HSE gives an As dangling bond, one As, one Ga and one In backbond, near the Al₂O₃/In₀.₅Ga₀.₅As(001) interface with As-terminated In₀.₅Ga₀.₅As (1.3 Å into the In0.5Ga0.5As from interface 1, the upper As-terminated (001) face of In0.5Ga0.5As against Al2O3, total charge 0, reaction: among the atoms of As-H + HCl, a step that breaks As-H and As-H and forms H-H) (remark: one path at one site in one model; a more direct path may be much lower; not checked against measurements) a transition-state energy relative to the isolated neutral passivated site and gas-phase HCl of 1.20 eV.